Computed values

We ran DFT-PBEsol on LiZrIrGe (F-43m) and found that its me* is 0.47 m₀.

When LiCdAs (P6_3mc) is calculated with TASK, the me* is 0.07 m₀.

We ran DFT (r2SCAN) on VInPF6 (P3) (remark: doubtful) and found that its me* is 1.75 m₀.

We ran DFT (r2SCAN) on Ga2SSe2 (Cm) and found that its me* is 0.20 m₀.

When ordered K0.5Rb0.5AlSe2 (Pm) is calculated with DFT-PBEsol, the me* is 0.29 m₀.

We ran r²SCAN+D3(BJ) on Ca3Zn3S5Se (P3m1) and found that its me* is 0.24 m₀.

When ordered Ga0.4Al0.6P0.4As0.6 (R3m) is calculated with DFT (r2SCAN), the me* is 0.35 m₀.

When InGaS2 (Ima2) is calculated with DFT (LDA), the me* is 0.22 m₀.

We ran DFT (r2SCAN) on LiBaBi (P-6m2) and found that its me* is 0.12 m₀.

When Ag2WTe4 (I-42m) is calculated with DFT (LDA) (remark: doubtful), the me* is 0.40 m₀.

We ran TASK on Ca2ZrSnN4 (P2/m) and found that its me* is 0.42 m₀.

We ran SCAN on ZrSnPtS4Se2 (Cm) and found that its me* is 0.69 m₀.

We ran DFT (r2SCAN) on NaSbTi2O6 (C2/m) and found that its me* is 1.39 m₀.

We ran BLYP on Ba2La2NaAgS6 (Amm2) and found that its me* is 0.72 m₀.

When Tl2ZrBr6 (R-3) is calculated with r²SCAN+rVV10, the me* is 1.54 m₀.

We ran hybrid DFT (HSE06) on Na2HgGeTeSSe2 (P1) and found that its me* is 0.17 m₀.

We ran DFT-PBEsol on Ag3Al2GaSe6 (C2) and found that its me* is 0.07 m₀.

We ran DFT (r2SCAN) on Cd2Zn3SSe4 (Cm) and found that its me* is 0.12 m₀.

We ran hybrid DFT (HSE06) on RuSbAs (Pmn2_1) and found that its me* is 0.59 m₀.

When RbIn2BiI6 (R3) is calculated with vdW-DF3-opt2, the me* is 1.43 m₀.

We ran DFT (LDA) on Ba2CaMgZn2Se6 (C2/m) and found that its me* is 0.38 m₀.

When CsCaLaCl6 (P312) is calculated with hybrid DFT (HSE06), the me* is 2.99 m₀.

When YInF6 (Fm-3m) is calculated with DFT-PBEsol, the me* is 0.67 m₀.

When TlAlCl2F4 (C2/m) is calculated with DFT-PBEsol, the me* is 0.78 m₀.

We ran DFT (r2SCAN) on Sr3Al2As4 (C2/m) (remark: doubtful: the gap is so narrow that the bands may be inverted) and found that its me* is 0.31 m₀.

When Sr3Zn2O5 (Immm) is calculated with HISS (remark: doubtful), the me* is 0.63 m₀.

When ordered Cs0.5K0.5H (R3m) is calculated with hybrid DFT (HSE06), the me* is 0.46 m₀.

When La3AlS6 (P3m1) is calculated with hybrid DFT (HSE06), the me* is 1.19 m₀.

We ran DFT (r2SCAN) on MgLa2SiO6 (C2/m) and found that its me* is 0.69 m₀.

When HgZn4SeTe4 (Cm) is calculated with DFT-PBEsol, the me* is 0.05 m₀.

We ran r²SCAN+rVV10 on Al2Ga2TiO8 (C2/m) (remark: doubtful) and found that its me* is 2.10 m₀.

We ran DFT-PBEsol on CaBiAsO6 (P312) and found that its me* is 0.41 m₀.